Calculated properties

1. cubic fluoroperovskite RbBeF3: r2SCAN0 calculated electronic band gap 11.26 eV
2. Be1 F2 O5 P2 in Pbcm: HSE calculated electronic band gap 7.74 eV